Simulation summary

We ran G0W0 from r²SCAN (with r²SCAN's spin-orbit coupling added) on cubic ordered Mg0.75Cd0.25Se (P-43m) and found that its minimum vertical band gap from one-shot GW with spin-orbit coupling is 3.67 eV and its calculated E_g,dir − E_g (G0W0+SOC) is 0.00 eV.
When rhombohedral CdGa4Sb4Se (R3m) is calculated with G0W0 from r²SCAN (with r²SCAN's spin-orbit coupling added), the minimum vertical band gap from one-shot GW with spin-orbit coupling is 0.53 eV and the calculated E_g,dir − E_g (G0W0+SOC) is 0.00 eV.
We ran G0W0 from r²SCAN (with r²SCAN's spin-orbit coupling added) on orthorhombic Ag2CdGeS4 (Pmn21) and found that its minimum vertical band gap from one-shot GW with spin-orbit coupling is 1.85 eV and its calculated E_g,dir − E_g (G0W0+SOC) is 0.00 eV.
We ran G0W0 from r²SCAN (with r²SCAN's spin-orbit coupling added) on trigonal Bi4SiSe7 (P-3m1) and found that its minimum vertical band gap from one-shot GW with spin-orbit coupling is 0.33 eV and its calculated E_g,dir − E_g (G0W0+SOC) is 0.00 eV.